First-principles data

[hybrid DFT (HSE06)] AlB2P2As in I-4m2: calculated band gap = 1.2 eV
[LAK] Ga2AlAs3 in P3m1, No. 156: calculated band gap = 1.6 eV
[r²SCAN+rVV10] SbBiSeTe2, atomically thin sheet, 180°-twisted bilayer, Te-on-Se stacking: calculated band gap = 0.7 eV
[HSE06@PBE] WSeTe, atomically thin sheet, bilayer, 0° twist, Te at the hollow site: calculated band gap = 1.4 eV
[revPBE+D3(BJ)] BiSbSe2Te, atomically thin sheet, 180°-twisted bilayer, Se-on-Sb stacking: calculated band gap = 0.6 eV
[r²SCAN0] In6P5As in Cm, No. 8: calculated band gap = 2.3 eV
[DFT (LDA)] BiSbTe3, atomically thin sheet, 180°-twisted bilayer, Te-on-Sb stacking: calculated band gap = 0.5 eV
[HSEsol] MoSTe, atomically thin sheet: calculated band gap = 1.7 eV
[GW (G0W0@PBE)] NaNbO3 in Amm2: calculated band gap = 3.6 eV [experimental value: NaNbO3 (Pbcm): band gap = 3.26 eV]
[DFT (LDA)] ZnO in P4/nmm, No. 129: calculated band gap = 0.0 eV [experimental value: ZnO (P63mc): band gap = 3.2 eV (bulk)]
[DFT (r2SCAN)] hexagonal InGaO3 in P6_3/mmc, No. 194: calculated band gap = 2.4 eV [experimental value: InGaO3 (β-Ga2O3 type, C2/m): band gap = 3.3 eV (approximate)]
[LDA (VWN)] GaTe, sheet: calculated band gap = 1.4 eV
[PBE0@PBE] AlInGa4P6 in P3m1, No. 156, superlattice with a 2 + 2 repeat: calculated band gap = 2.5 eV
[LAK] GaSe, atomically thin sheet, bilayer, parallel stacking, Se over Se: calculated band gap = 2.5 eV
[HSEsol] Bi2Te3, sheet: calculated band gap = 1.5 eV
[hybrid DFT (HSE06)] ordered HfGe0.5Si0.5S in P-4m2, No. 115: calculated band gap = 0.0 eV
[HSE06@PBE] CaCl2, sheet: calculated band gap = 7.6 eV
[rev-vdW-DF2] ordered Sn0.25Ge0.75S0.5Te0.5 in Pm, No. 6: calculated band gap = 0.5 eV
[PBE+D4] ordered Hg0.5Zn0.5Se in P6_3mc, No. 186: calculated band gap = 0.0 eV
[DFT (PBE)] ordered CdTe0.5Se0.5 in C2/m, No. 12: calculated band gap = 0.0 eV
[HSEsol] ordered In0.25Ga0.25Al0.5P in Pm, No. 6, superlattice with a 1 + 1 repeat: calculated band gap = 2.0 eV
[r²SCANh] RbCaYTe3 in Cmcm, No. 63: calculated band gap = 2.3 eV
[PW91] LiAgF in C2/m, 2 + 2 superlattice: calculated band gap = 0.0 eV
[PBE0] MgCdCl4 in C2/m: calculated band gap = 5.9 eV
[HSE06@PBE] SnSb2Te4, atomically thin sheet, untwisted bilayer, Te over a subsurface Te site of the other layer: calculated band gap = 0.5 eV
[WC] MoNi3 in Pmmn, No. 59: calculated band gap = 0.0 eV
[r²SCAN+D3(BJ)] Al2GeI2, atomically thin sheet, bilayer, parallel stacking, I over I: calculated band gap = 0.0 eV
[hybrid DFT (HSE06)] Cd2MnNiO4 in P3m1, No. 156, superlattice with a 2 + 2 repeat (remark: not the ground state): calculated band gap = 0.0 eV
[DFT (PBEsol)] MoTe2, sheet: calculated band gap = 1.1 eV
[DFT (r2SCAN)] ordered Cs0.5Rb0.5Br in P4/mmm, No. 123, superlattice with a 2 + 2 repeat: calculated band gap = 5.0 eV
[optB86b-vdW] VSe2 in P-3m1 (remark: not the ground state): calculated band gap = 0.0 eV
[hybrid DFT (HSE06)] CoI2, atomically thin sheet, untwisted bilayer, I over a subsurface I site of the other layer: calculated band gap = 0.0 eV